Au2AgBi3In2 (C222)
functional: HSE06
volume: 24.4 Å³/atom